Crystal	Space group	Functional	ρ_calc [g/cm³]	Energy relative to the most stable decomposition products [meV atom⁻¹]	Cohesive energy per atom [eV/atom]
Nb1 O4 Si1	I41/amd, No. 141	r²SCAN	4.80	101	6.55